First-principles data

## amorphous HfO$_{2}$ surface with an OH density of 6.7 nm⁻², reaction O-[C3H9Si]* + LaCp3 → O-La(C5H5)2* + [C3H9Si]C5H5 (LaCp3 = tris(cyclopentadienyl)lanthanum) at a full inhibitor layer of (dimethylamino)trimethylsilane (bound by SiMe3(NMe2) + H* → SiC3H9* + C2H7N; 2.5 per nm²), less one molecule per cell,, A = 1.19 nm² per cell
r2SCAN+rVV10 results
remark: a spectator ligand has slipped on or left its metal; one patch of a glass that a learned potential made
reacting Si···C separation at the transition state: 2.15 Å
reacting La···O separation at the transition state: 2.43 Å
reacting Si···O separation at the transition state: 2.07 Å
d(La–C)_TS, shortest of 5 reacting pairs: 2.99 Å
maximum reacting La-C separation at the transition state among 5: 3.03 Å

## amorphous SiO$_{2}$ surface with an OH density of 4.1 nm⁻², reaction O-[C3H9Si]* + GaMe3 → O-GaMe2* + [C3H9Si]Me (GaMe3 = trimethylgallium) at a full inhibitor layer of (dimethylamino)trimethylsilane (bound by SiMe3(NMe2) + H* → SiC3H9* + C2H7N; 2.8 per nm²), A = 1.45 nm² per cell
r2SCAN+rVV10 results
remark: one patch of a glass that a learned potential made; the slab has a lower form
reacting Si···C separation at the transition state: 2.20 Å
reacting Ga···O separation at the transition state: 1.96 Å
reacting Si···O separation at the transition state: 2.13 Å
reacting Ga···C separation at the transition state: 2.20 Å

## amorphous Al2O3 with 7.2 OH per nm², reaction O-[C3H9Si]* + InCp → O-In* + [C3H9Si]C5H5 (InCp = (cyclopentadienyl)indium) at a full inhibitor layer of (dimethylamino)trimethylsilane (bound by SiMe3(NMe2) + H* → SiC3H9* + C2H7N; 2.7 per nm²), 1.11 nm² cell
r2SCAN+rVV10 results
remark: an unconfirmed saddle; one patch of a glass that a learned potential made; the slab has a lower form
reacting Si···C separation at the transition state: 2.23 Å
reacting In···O separation at the transition state: 2.26 Å
reacting Si···O separation at the transition state: 1.84 Å
d(In–C)_TS, shortest of 5 reacting pairs: 2.65 Å
maximum reacting In-C separation at the transition state among 5: 3.36 Å